## AuLaGe (space group P6_3mc), at 2 GPa
DFT (r2SCAN) results
change in volume: -2.354 %

## CaCN2 (space group R-3m), at 6 GPa
DFT (PBEsol) results
change in volume: -7.137 %

## NaHF2 (space group R-3m), at 2 GPa
DFT (PBEsol) results
change in volume: -5.405 %

## O3-NaScO2 (space group R-3m), at 8 GPa
DFT (PBEsol) results
change in volume: -6.222 %